Calculated properties

Q: What does r2SCAN+rVV10 give for TlZn2TaO6 in R3?
A: The density is 8.75 g/cm³, the formation energy ΔEcp relative to the most competing phases is 41 meV/atom and the atomisation energy per atom is 5.07 eV per atom.

Q: What does r2SCAN+rVV10 give for NiInAsO6 in P312?
A: The density is 6.26 g/cm³, the formation energy ΔEcp relative to the most competing phases is -34 meV/atom and the atomisation energy per atom is 4.53 eV per atom.

Q: What does LDA give for Ti3Nb2Ge3 in P6_3/mcm?
A: The density is 7.10 g/cm³ and the electronic DOS g(EF) is 0.76 per eV per atom.

Q: What does r2SCAN give for Hg2PCl2 in C2/m?
A: The density is 6.94 g/cm³, the formation energy ΔEcp relative to the most competing phases is -19 meV/atom and the atomisation energy per atom is 1.97 eV per atom.

Task: estimate the r2SCAN result for Ca2PdAu in Fm-3m.
Answer: density 7.06 g/cm³, formation energy ΔEcp relative to the most competing phases 37 meV/atom, atomisation energy per atom 3.67 eV per atom and electronic DOS g(EF) 0.51 per eV per atom

Task: estimate the r2SCAN+rVV10 result for BiScGeTe4 in P2_1/m.
Answer: density 6.13 g/cm³, formation energy ΔEcp relative to the most competing phases 48 meV/atom and atomisation energy per atom 3.54 eV per atom

Task: estimate the r2SCAN+rVV10 result for PbZrSi2O8 in C2/m.
Answer: density 5.96 g/cm³, formation energy ΔEcp relative to the most competing phases 50 meV/atom and atomisation energy per atom 6.17 eV per atom

Task: estimate the r2SCAN result for Li2CeP2 in P-3m1.
Answer: density 3.61 g/cm³, formation energy ΔEcp relative to the most competing phases 10 meV/atom and atomisation energy per atom 3.93 eV per atom
Measurements on Li2CeP2 (P-3m1) find a density of 3.45 g/cm³ (hexagonal, X-ray density, X-ray diffraction).

Task: estimate the r2SCAN+rVV10 result for Nb2Mo2O11 in C2/m.
Answer: density 4.70 g/cm³, formation energy ΔEcp relative to the most competing phases 32 meV/atom and atomisation energy per atom 6.24 eV per atom

Q: What does r2SCAN+D4 give for nitrosyl fluoride (NOF) in R-3m?
A: The density is 1.81 g/cm³.
Measurements on NOF (solid) find a density of 1.719 g/cm³.

Task: estimate the r2SCAN+rVV10 result for Cs2PbBr6 in P2_1/c.
Answer: density 4.51 g/cm³, formation energy ΔEcp relative to the most competing phases 27 meV/atom and atomisation energy per atom 2.80 eV per atom

Task: estimate the r2SCAN result for bismuth sulfate (Bi2(SO4)3) in R-3.
Answer: density 4.07 g/cm³, formation energy ΔEcp relative to the most competing phases 25 meV/atom and atomisation energy per atom 4.24 eV per atom
In experiments on Bi2(SO4)3 (phase not stated), the density is 5.08 g/cm³.

Q: What does optB86b-vdW give for tetragonal yttrium oxychloride in P4/nmm?
A: The density is 4.65 g/cm³ and the formation energy ΔEcp relative to the most competing phases is -109 meV/atom.

Task: estimate the r2SCAN result for Ac2BiTe in Fd-3m.
Answer: density 8.32 g/cm³, formation energy ΔEcp relative to the most competing phases -2 meV/atom, atomisation energy per atom 4.46 eV per atom and electronic DOS g(EF) 0.42 per eV per atom

Q: What does r2SCAN give for Cs3Mg2F7 in I4/mmm?
A: The density is 4.77 g/cm³, the formation energy ΔEcp relative to the most competing phases is 31 meV/atom and the atomisation energy per atom is 4.35 eV per atom.

Q: What does r2SCAN give for Y2ThCu4 in P-1?
A: The density is 7.76 g/cm³, the formation energy ΔEcp relative to the most competing phases is 80 meV/atom, the atomisation energy per atom is 4.39 eV per atom and the electronic DOS g(EF) is 0.76 per eV per atom.